Al at a Si site of the [001] Σ5 (310) symmetric tilt grain boundary in C1 (CaF2-type) NiSi2, Si substitutional site, 1.2 Å off the boundary plane, 1 solute/0.92 nm² | DFT (r2SCAN) (remark: not checked against measurements) | E_seg relative to a substitutional site in bulk NiSi2 (negative if bound) 0.21 eV